Computed values

Formula	Case	Functional	Remark	Result
W diffusion along the coincidence interface of Ru(0001) with Si-terminated 3C-SiC(111)	domain-matched at 4:3 surface unit cells, 30° twist, SiC carrying strains of 1.4% and 1.4%	DFT-PBEsol	the same calculation in r2SCAN missed its lab check; an idealized interface	ΔE for moving the solute from its most stable bulk Ru site to the segregation site (negative = downhill) -0.38 eV
F-doped (202̄1)[12̄10] symmetric tilt grain boundary in hcp Ru	with 1.39 solute atoms per square nanometre	DFT-PBEsol	the same calculation in r2SCAN missed its lab check	strongest-binding-site segregation energy, relative to the most stable site in bulk Ru (negative if bound) -1.67 eV